Simulation summary

Task: estimate the SevenNet-0 (machine-learned potential) result for orthorhombic Cd2In6O12Sr2Te (Fmm2, No. 42).
Answer: bulk elastic modulus 54 GPa